Computed values

Ru2FePb (space group Fm-3m)
functional: PBE
enthalpy of formation: 0.38 eV/atom

Nb4Zn3In6Si3 (space group Pmm2)
functional: PBEsol
enthalpy of formation: -0.06 eV/atom